Simulation summary

| formula | space group | functional | C44 [GPa] | Poisson's ratio (Hill) | polycrystalline longitudinal sound velocity [km s⁻¹] | polycrystalline transverse sound velocity [km s⁻¹] | Debye temperature from elastic constants [K] |
|---|---|---|---|---|---|---|---|
| HfNi2Cu | P4/mmm | MACE-MPA-0 (machine-learned potential) | 64.85 | 0.335 | 4.596 | 2.289 | 318.7 |
| Sr3NF3 | Pm-3m | r2SCAN meta-GGA | 33.76 | 0.233 | 5.476 | 3.233 | 396.0 |